First-principles data

We ran PBE0 on the (S_O + Cu_i) complex in m-hafnia (remark: S_O–Cu_i(+6) may not be converged; a level of S_O–Cu_i may be missing) and found that its binding energy (positive if they attract) (S_O(+4) + Cu_i(+2) → S_O–Cu_i(+6)) is -1.39 eV.